Calculated properties

1. B2 ScPd: r²SCAN λep⟨(ħω)²⟩ 76.9 meV², Allen-Dynes logarithmic average frequency ωln (r2SCAN, any SOC correction included) 11.0 meV
2. Pr3Pt8Ga3 (space group C2/m): r²SCAN λep⟨(ħω)²⟩ 48.5 meV², logarithmic average phonon frequency ω_log in r2SCAN 8.1 meV